- Mo3VS3Te5 (space group P1, triclinic), molybdenum-site bismuth (site 1 of 3), substitution level 1/6: HSE06 (remark: doubtful: it includes the strain energy of another functional's geometry) substitution energy 4.20 eV
- boron monoselenide, boron-site aluminum in a sheet, substitution level 1/32: HSE03 electron affinity 2.81 eV